First-principles data

Compound & Symmetry & System & Theory & Result \\
\hline
MgYIn & P31m & - & LDA & average DOS within approximately ±0.4 eV of the Fermi level 0.327 states/eV per atom \\
laurionite-type HPbOI(010) & - & 4.2 Å film & sX-LDA & E$_{vac}$ − E$_{VBM}$ 5.92 eV \\